At the r²SCAN level, CaBiSe2Br (space group C2/m) (under biaxial strain of +0.75% in the (001) plane) shows a longest Se–X distance (X = first-shell neighbor) of 3.187 Å and a strain along the (001) plane normal of -0.410 %.

At the r²SCAN level, Cs2SnPbSe6 (space group P1) (under biaxial strain of +1% in the (001) plane) shows a longest Se–X distance (X = first-shell neighbor) of 2.841 Å.

According to HSE, Pb6S5Se (space group C2/m) (-0.8% uniaxial strain along [100]) has a longest Se–X distance (X = first-shell neighbor) of 3.051 Å and an average transverse strain of 0.249 %.

According to r2SCAN+D3(BJ), TaPt3Se8 (space group C2/m) (at p = 2 GPa) has a longest Se–X distance (X = first-shell neighbor) of 2.598 Å and a volume change of -5.396 %.

At the rev-vdW-DF2 level, selenium (space group C2221) (uniaxially strained by -0.5% along [100]) shows a longest Se–X distance (X = first-shell neighbor) of 2.516 Å and an average transverse strain of -0.022 %.

According to r2SCAN+D3(BJ), LuSe5 (space group Cmcm) (at 3 GPa) has a longest Se–X distance (X = first-shell neighbor) of 2.982 Å and a volume change of -8.686 %.

According to HSE, Cd4Hg2SeSTe4 (space group C222) (under biaxial strain of +0.5% in the (001) plane) has a longest Se–X distance (X = first-shell neighbor) of 2.709 Å and a strain along the (001) plane normal of -0.662 %.

At the HSE level, TlCu3Se2 (space group C2/m) (under biaxial strain of +1.5% in the (001) plane) shows a longest Se–X distance (X = first-shell neighbor) of 2.805 Å and a strain along the (001) plane normal of -1.913 %.

According to r2SCAN+rVV10, ZrTiSe3Te (space group Cm) (at 1.5 GPa) has a longest Se–X distance (X = first-shell neighbor) of 2.669 Å and a volume change of -4.310 %.

According to HSE, RbAu2PSe4 (space group I222) (+0.75% biaxial strain in the (001) plane) has a longest Se–X distance (X = first-shell neighbor) of 2.440 Å and a strain along the (001) plane normal of -0.554 %.

At the r²SCAN level, La4PtSe3 (space group Cmmm) (-0.5% uniaxial strain along [010]) shows a longest Se–X distance (X = first-shell neighbor) of 3.153 Å and an average transverse strain of 0.103 %.

According to r²SCAN, Hf2SSeTe2 (space group Pmm2) (at p = 1 GPa) has a longest Se–X distance (X = first-shell neighbor) of 2.788 Å and a volume change of -2.466 %.